Crystal & Space group & System & Functional & Remark & Result \\
\hline
Rh(hfac)(CO)2 adsorbed on Rh(211) precovered with 5.6 CO per nm² & - & 1.78 nm² cell, hfac: hexafluoroacetylacetonate & RPBE//rev-vdW-DF2 & the same calculation in rev-vdW-DF2 missed its lab check on clean surfaces; it binds differently on the clean surface & E_ads − E_ads(clean surface), positive if weaker 2.76 eV \\
Ni & #225 & isolated [100] nanowire with a diameter of 0.59 nm, made, 9 atoms per repeat & RPBE on rescaled PBEsol geometries & - & maximum magnetic moment per atomic site 0.83 μB; algebraically smallest magnetic moment on any atom (largest moment defined as positive) 0.73 μB; net total of the atom-resolved magnetic moments (9-atom cell) 7.01 μB \\
one adsorbed Ga atom on an Al(100) substrate & - & - & r²SCAN+rVV10 & this method missed its lab check on barriers & minimum activation energy for surface diffusion by hopping 0.516 eV; E_a for exchange with a surface atom 0.367 eV \\
gaseous Mn(O2CH) & - & name: (formato)manganese & binary-encounter-Bethe (BEB) theory on G0W0 levels//ωB97X-D3(BJ) & not checked against measurements & total ionization cross section at an incident electron energy of 8 eV 0.0627 Å²; total ionization cross section at an incident electron energy of 10 eV 0.403 Å²; total ionization cross section at an incident electron energy of 12 eV 0.769 Å²; total ionization cross section at an incident electron energy of 15 eV 1.65 Å²; total ionization cross section at an incident electron energy of 20 eV 3.32 Å²; total ionization cross section at an incident electron energy of 30 eV 5.81 Å² \\
MgO & - & sodium-titanium pair (Na_Mg–Ti_Mg), charge -1, spin 1, about C2v symmetry, nucleus: O with 5 Mg at 2.07 to 2.13 Å and 1 Ti at 2.17 Å, 2.17 Å from the atom with the most spin, mean of 2 alike & DD-PBE0 on HSE06 geometries & the sign means little, as η is near 1 & e²qQ/h for ¹⁷O -0.38 MHz \\
Ru(acac)2(CO)₂* → Ru(CH₃C(O)CHC(CH₂)O)(acac)(CO)₂* + H* on O-modified Ru(0001) (O coverage 5.0 nm⁻²) & - & 1.59 nm² cell, acac: acetylacetonate & rev-vdW-DF2 & this method missed its lab check on clean surfaces' barriers & forward activation barrier from the adsorbed reactant 0.07 eV; transition-state energy relative to that on the clean surface, both referenced to the gas phase 0.35 eV \\
amorphous oxide with a metal composition of In:Ga:Zn = 1:4:1 & - & O atom (bonded to 3 Ga and 1 Zn; 2.92 Å from the defect) at interstitial H (charge +1; as a hydroxyl; nearest metals Zn at 2.5 Å, Ga at 2.5 Å, Ga at 2.6 Å, Zn at 2.6 Å and Ga at 2.7 Å) & HSE06 on r²SCAN geometries & such values missed their lab check; a learned potential made the glass & ¹⁷O QCC (C_Q) 4.10 MHz \\
hydroxylated α-Al2O3(0001), with 15.3 bridging OH per nm² & - & band of the bend of OH bonded to two Al and Ru (the higher in wavenumber of 2 such; one mode per cell) at the reacting site after the step Ru(chd)(CO)3 → Ru(chd)(CO)2* + CO (chd = 1,3-cyclohexadiene), 1.4 nm² cell & r²SCAN+rVV10 & such values missed their lab check in r2SCAN+rVV10; the product may have lower forms & ν̃_harm 1107 cm-1; harmonic vibrational frequency upon H-to-D isotopic substitution 807 cm-1 \\